polar orthorhombic (Pca21) Hf0.5Zr0.5O2 with Al on 6.25% of the cation sites and Cl on 3.12% of the anion sites, stress-free, one quasi-random Hf15Zr15Al2O62Cl2 cell, uniform polarization reversal with oxygen crossing the cation planes, through Pbcm by DFT (LDA) (remark: not checked against measurements) -> switching barrier 125.5 meV per formula unit, energy of the reversed state relative to the start, with the dopants left in place 0.4 meV per formula unit, spontaneous polarization (half the charge switched along c) 71.6 μC/cm²
ZrO2 (polar orthorhombic Pca2₁) doped with Be on 3.12% of the cation sublattice and charge-balanced by vacancies on 1.56% of O sites, (001) film, 0% biaxial strain, Zr31BeO63 SQS cell, homogeneous polarization switching via the tetragonal phase by HSE06 on r2SCAN+rVV10 geometries (remark: not checked against measurements) -> switching barrier 20.1 meV per formula unit
Hf0.5Zr0.5O2 (polar orthorhombic Pca2₁) doped with Ba on 3.12% of the cation sublattice and charge-balanced by vacancies on 1.56% of O sites, (111) film with εxx = εyy = +1% in the film plane, one Zr16Hf15BaO63 SQS supercell, homogeneous reversal via space group Pbcm, O atoms traversing the cation planes by DFT-r2SCAN (remark: not checked against measurements) -> switching barrier 159.5 meV per formula unit, energy of the reversed state relative to the start, with the dopants left in place 2.1 meV per formula unit, spontaneous polarization (half the charge switched along c) 67.2 μC/cm²
cation-codoped polar orthorhombic Hf0.5Zr0.5O2 containing Sc (6.25% of cation sites) and W (3.12% of cation sites), unstressed, one Zr15Hf14Sc2WO64 SQS, uniform polarization inversion, SA-type oxygen displacement across the cation planes, Pbcm structure on the path by DFT-PBEsol (remark: not checked against measurements) -> switching barrier 151.1 meV per formula unit, energy of the reversed state relative to the start, with the dopants left in place 2.3 meV per formula unit, spontaneous polarization (half the charge switched along c) 67.8 μC/cm²
o-HfO2 (Pca21) with 6.25 cation % Y filled layer by layer into adjacent cation planes stacked along [001] and compensating vacancies at 1.56% of the O positions, free of stress, Hf30Y2O63 per cell, easiest unconstrained route found for 180° polarization switching in 32 formula units by DFT (LDA) (remark: not checked against measurements) -> switching barrier 49.5 meV per formula unit
HfO2:Sn (Pca2₁, Sn on 6.25% of cation sites), (001) film, -2% biaxial strain, Hf30Sn2O64 SQS cell, homogeneous polarization switching via the tetragonal phase by r2SCAN+rVV10 (remark: not checked against measurements) -> switching barrier 89.2 meV per formula unit, energy of the reversed state relative to the start, with the dopants left in place 0.5 meV per formula unit, spontaneous polarization (half the charge switched along c) 59.3 μC/cm²
(Mg, Zr)-codoped w-GaN with Mg on 16.7% and Zr on 16.7% of cation sites, (0001) film, 0% biaxial strain, Ga32Mg8Zr8N48 SQS cell, homogeneous polarization switching via the h-BN-like structure by r2SCAN+rVV10 (remark: not checked against measurements) -> switching barrier 334.1 meV per formula unit, energy of the reversed state relative to the start, with the dopants left in place -1.3 meV per formula unit, spontaneous polarization (half the charge switched along c) 118.8 μC/cm²
polar o-phase (Pca21) ZrO2 containing uncompensated O vacancies at a site concentration of 1.56%, (001) orientation, +2% equibiaxial strain, Zr32O63 simulation cell, homogeneous P reversal via Pbcm, O traversing the metal-ion planes by HSE06 on r2SCAN+rVV10 geometries (remark: not checked against measurements) -> switching barrier 166.0 meV per formula unit